Simulation summary

1. Ni, substitutional S impurity: RPBE local magnetic moment on the solute atom 0.0 μ_B, difference in total spin moment between the defective and perfect supercells, M(defect) − M(perfect) -1.6 μ_B